Calculated properties

According to B3LYP-D4/C-PCM with no outer waters, [Zn(NCS)(H$_{2}$O)$_{5}$]⁺ dissolved in water (octahedral, singlet, ligand bound by 1 N; ligand, in any protonation state: thiocyanate) has a Zn-N(ligand) coordination bond length of 2.001 Å, a shortest Zn–OH2 bond length of 2.157 Å and a Zn–H2O bond length (max) of 2.174 Å.